At the DFT (PBEsol) level, the band of the Si-H stretch of SiH3 bonded to Si (the lower in wavenumber of 2 such; one mode per cell) at the reacting site after the step SiH4(g) → SiH3* + H* (at an atom of a step's edge and the lower terrace's nearest (bare Si and bare C); with very narrow terraces) on otherwise H-covered 4H-SiC(000-1) with bilayer steps (2.6 nm² per periodic cell) (remark: the product may have lower forms) shows an ω_harm of 2091 cm⁻¹.